First-principles data

With r2SCAN on HSE06 geometries, we obtain for a C-on-Si substitution neighboring a Cu interstitial defect in low quartz (SiO2) (charge 0, spin 1/2, about C2 symmetry, nucleus: Si with 4 O at 1.58 to 1.63 Å, 3.09 Å from the atom with the most spin, mean of 2 alike) (remark: the isotropic part lacks core polarization) an A_iso(²⁹Si) of 1.67 MHz and a ²⁹Si anisotropic hyperfine parameter b (with A∥ = a + 2b) of -0.89 MHz.